Calculated properties

Crystal  Space group  Case  Functional  Remark  Result  measured
CoNiGeSi  P21  (001) surface, 13.6 Å film  PBEsol  -  mean NN distance 2.317 Å; slab thickness d between the centres of the outermost atoms 12.49 Å; shortest interatomic distance 2.227 Å  -
CuPt-ordered GaAlAs2(11-20) surface  -  t_film = 4.0 Å  r²SCAN  -  mean NN distance 2.386 Å; slab thickness d between the centres of the outermost atoms 2.466 Å; shortest interatomic distance 2.385 Å  -
tetragonal GeO2(101) surface  -  t_film = 4.8 Å  LDA  -  IP 9.09 eV  -
ZrNCl  R-3m  sheet, 1 layer  LDA  -  EA 5.05 eV  -
Cs2BrI  P4/mmm  (110) surface, 15.5 Å film  r²SCAN  -  mean NN distance 3.776 Å; slab thickness d between the centres of the outermost atoms 12.95 Å; shortest interatomic distance 3.665 Å  -
trigonal SnGe3Si8  #156  Sb atom occupying a Si lattice site (site 5 of 8), sublattice concentration 1/24  PET-MAD-S 1.6 (machine-learned potential)  -  ΔE_sub 0.64 eV  -
fcc Ni(111) surface  -  t_film = 8.1 Å  LDA (VWN)  doubtful: it includes the strain energy of another functional's geometry  surface energy γ 2.49 J m-2  Ni (Fm-3m): mean surface energy 1.86 J/m²
HAlO2  -  neutral O vacancy (4-fold site) in a sheet, 32 atoms/cell  PBEsol  doubtful  EA 1.11 eV  -
monoclinic Ga2Al3As2Sb3(010) surface  #8  t_film = 8.5 Å  PBE  -  mean NN distance 2.557 Å; slab thickness d between the centres of the outermost atoms 7.244 Å; shortest interatomic distance 2.455 Å  -
monoclinic HfTiGeSi3(100) surface  #5  t_film = 6.4 Å  PBE  -  calculated band gap Eg 0.00 eV  -
orthorhombic tungsten molybdenum rhenium sulfide WMo2ReS8  #25  P atom occupying a S lattice site (next to 1 Mo and 2 W), 6.25% P doping  PBE+D3(BJ)  -  D(E) averaged from about 0.4 eV below to about 0.4 eV above EF 0.262 states/eV per atom  -
trigonal indium aluminum nitride InAlN2(11-20) surface  #156  t_film = 8.3 Å  HSE06@PBE  -  calculated band gap Eg 1.88 eV  Al0.5In0.5N (alloy, wurtzite, P63mc): optical gap 2.56 eV (film, sputtered on sapphire, degenerate n-type 10^20-10^21 cm-3, Burstein-Moss shifted)
orthorhombic intermetallic CuIn4(110) surface  #68  t_film = 8.2 Å  PET-OMAD-S (machine-learned potential)  -  surface energy γ 0.62 J m-2  -
orthorhombic niobium molybdenum boride NbMoB4  #71  -  PBEsol  -  volume per atom 8.9 A^3/atom  -
HgMgSe2  P3m1  Au substituting for Mg, 1 in 9  mBJ  doubtful  total spin moment ms of the cell 0.992 Bohr magnetons  -
rhombohedral intermetallic Li2RhPtGa4  #166  Sn atom occupying a Ga lattice site (14-fold site), in-plane biaxial strain of +2%, (0001) orientation (pseudocubic {111}), 1-in-16 substitution  vdW-DF-C09  -  D(E) averaged from about 0.4 eV below to about 0.4 eV above EF 0.312 states/eV per atom  -
orthorhombic magnesium nickel fluoride MgNiF4  #65  -  PBEsol  -  volume per atom 10.9 A^3/atom  -
marcasite-type RuAs2(010) surface  #58  t_film = 12.3 Å  PBEsol  -  IP 5.06 eV  -
Ga2SeS  R3m  sheet, 1 layer  HSE06@PBE  doubtful  EA 3.62 eV  -
monoclinic iron nickel sulfide FeNiS4  #10  -  optB88-vdW  doubtful: it includes the strain energy of another functional's geometry  formation energy -0.57 eV/atom  -
orthorhombic intermetallic MgYRu(010) surface  #63  t_film = 4.5 Å  PBE  doubtful: it includes the strain energy of another functional's geometry  surface energy γ 1.26 J m-2  -
alpha-Ga2O3  #167  -  PBE+D3  doubtful: it includes the strain energy of another functional's geometry  formation energy -1.89 eV/atom  Ga2O3 (C2/m): formation enthalpy -1080 kJ/mol, or -2.24 eV/atom (298 K)
hexagonal GaS  -  Hg atom occupying a Ga lattice site, 25% Hg doping  r2SCAN+D3(BJ)  doubtful  total spin moment ms of the cell 0.203 Bohr magnetons; largest atomic spin magnetic moment 0.136 Bohr magnetons  -
NiO  R-3m  neutral O interstitial, 28-atom cell  PBE  -  largest atomic shift in the host crystal 0.704 Å  -